r²SCAN+rVV10 run on isobutane adsorbed on α-cristobalite SiO2(101) with 4.9 single silanols per nm², adsorbed as the whole molecule, 0.61 per square nanometre finished: d_min(H_ads···H_surf), nonbonded = 2.15 Å
r²SCAN+rVV10 run on ZrCp(NMe2)3 adsorbed on Si(111), with one H on each top Si atom, coverage 0.87 per nm², intact finished: d_min(H_ads···H_surf), nonbonded = 2.25 Å, largest Zr-C bond length change upon adsorption = 0.043 Å, largest C-H bond length change upon adsorption = 0.012 Å, largest C-N bond length change upon adsorption = -0.011 Å
r²SCAN+rVV10 run on atomic H adsorbed on 4H-SiC(000-1), with one H on each top C atom, θ = 1.02 nm⁻² finished: d_min(H_ads···H_surf), nonbonded = 2.33 Å
r²SCAN+rVV10 run on ZrCp(NMe2)3 adsorbed on AlN(0001), with NH2 on three in four of the top Al atoms and NH3 on the rest, coverage 1.00 per nm², intact (remark: the slab has an unscreened polarization field) finished: d_min(H_ads···H_surf), nonbonded = 2.09 Å, largest Zr-C bond length change upon adsorption = -0.054 Å, largest Zr-N bond length change upon adsorption = 0.033 Å
r²SCAN+rVV10 run on HBr(ads) on Si₀.₅Ge₀.₅(100)-(2×1)-H, with two H per dimer, one on each atom, adsorbed as the whole molecule, 0.82 per square nanometre (remark: one random arrangement of the alloy) finished: d_min(H_ads···H_surf), nonbonded = 1.81 Å, largest Br-H bond length change upon adsorption = 0.015 Å
r²SCAN+rVV10 run on dicobalt hexacarbonyl tert-butylacetylene adsorbed on amorphous Si3N4 with 4.3 NH2 and 4.3 NH per nm², coverage 0.43 per nm², intact (remark: one small patch, and a learned potential made the glass; the surface is metastable, as it has a lower form) finished: d_min(H_ads···H_surf), nonbonded = 2.06 Å, largest Co-C bond length change upon adsorption = 0.014 Å